K4MgCl6 (space group R-3c)
functional: r2SCAN+rVV10
incompressibility: 22 GPa

Hf5BN3 (space group R-3m)
functional: r2SCAN meta-GGA
shear modulus μ: 93 GPa
Young's modulus (Y): 245 GPa

KPd4Se2F4 (space group P-42m)
functional: r2SCAN meta-GGA
V/N: 18.7 A^3/atom

CsMgAs (space group P4/nmm)
functional: HSE06 hybrid DFT
calculated band gap: 1.83 eV

Ba8Ta16PoO24(PO3)(PO4)15 (space group P1)
functional: r2SCAN meta-GGA
formation energy per atom: -2.91 eV per atom

Cd6GeTe8 (space group Imm2)
functional: r2SCAN+rVV10
net magnetic moment μ: 0.00 μB per atom

Ba8Pd11 (space group R-3m), H in an interstitial position
functional: r2SCAN meta-GGA
net cell magnetic moment change ΔM for one added H atom: -0.58 Bohr magnetons

La8Ti7TcSb8O48 (space group P312)
functional: r2SCANh
remark: the magnetic order is undecided
net magnetic moment μ: 0.04 μB per atom

Ag3Nb4O12 (space group Im-3)
functional: r2SCAN meta-GGA
formation energy per atom: -2.15 eV per atom

La4Pd2ThTe8 (space group P2)
functional: r2SCAN+rVV10
incompressibility: 54 GPa

ZnAl2SiN4 (space group Pmn21)
functional: r2SCAN meta-GGA
formation energy per atom: -1.30 eV per atom

ScGaWO6 (space group C2/c)
functional: r2SCAN meta-GGA
V/N: 11.3 A^3/atom

farringtonite Mg3(PO4)2 (space group P21/c)
functional: r2SCAN meta-GGA
shear modulus μ: 46 GPa
Young's modulus (Y): 116 GPa

ScRh3Ge2 (space group Imma)
functional: DFT-LDA
shear modulus μ: 76 GPa
Young's modulus (Y): 197 GPa

Na2SrBi3ReO13 (space group P-3), (0001) surface, atoms: as cut
functional: r2SCAN+rVV10
semilocal ionization energy: 8.99 eV
E_vac − E_CBM (semilocal DFT): 7.28 eV

ordered Ba0.25Sr0.75Ni (space group P3m1)
functional: r2SCAN meta-GGA
calculated band gap: 0.00 eV

Sc33As8S32 (space group C2/m)
functional: r2SCAN+rVV10
shear modulus μ: 42 GPa
Young's modulus (Y): 103 GPa

Tm3Pd2In3 (space group P-62m), (11-21) surface
functional: the study of adsorption in HSE06 (starting from r2SCAN's structures)
remark: on one of two sides that nearly tie
H adsorption energy (HSE06): -0.66 eV
HSE06 adsorption energy of CO: -0.96 eV
atomic hydrogen adsorption energy minus CO adsorption energy with the HSE06 hybrid functional: 0.30 eV

Sn2As (space group R-3m)
functional: a learned potential, on slabs that it relaxed and DFT didn't
weighted surface energy ⟨γ⟩ from the Wulff construction (slabs optimised with an ML potential, not with DFT): 0.56 J m⁻²
area fraction of the dominant facet family in the Wulff shape (MLIP-relaxed slabs, no DFT relaxation): 28 %
Wulff shape flatness (MLIP-relaxed slabs, no DFT relaxation): 1.02
elongation of the Wulff construction from slabs optimized with a machine learning interatomic potential but not with DFT: 1
sphericity of the equilibrium crystal shape from slabs relaxed with a machine-learning potential rather than DFT: 0.96

SrCuF4 (space group Pnma)
functional: HSE06 hybrid DFT
calculated E_g (direct): 4.47 eV
calculated E_g^SOC: 4.44 eV

Fe2Co (space group P-3m1), isolated Cu solute atom
functional: r2SCAN meta-GGA
enthalpy of solution of Cu: 0.53 eV
enthalpy of dissolution per Cu atom at saturation: 0.53 eV
ΔV_rel(Cu): 0.4 Å^3
ΔH_sol(saturation) − ΔH_sol(elemental reference): 0.00 eV

NdYGaAlO6 (space group P-1)
functional: r2SCAN meta-GGA
ρ_calc: 6.49 g cm⁻³
decomposition energy (negative if stable): 38 meV per atom

Zr4In2GaN2 (space group P3m1)
functional: r2SCAN meta-GGA
V/N: 17.9 A^3/atom

BaSrPd4Si4 (space group P4/mmm), (102) surface
functional: r2SCAN meta-GGA
work function Φ: 3.20 eV